According to GW (G0W0 from PBE), Mo2STe3 in P3m1 has a calculated smallest valence-to-conduction band gap at the same k-point of 0.951 eV.
According to DFT-PBE, HfTiGe2 in Pmma (-0.75% biaxial strain in the (001) plane) has a near-Fermi-level density of states (DOS, window half-width ≈ 0.2 eV) of 0.488 states/eV per atom, a strain-induced change in total energy of 1.828 meV atom⁻¹ and a ⟨σ_∥⟩ (tension positive) of -2.068 GPa.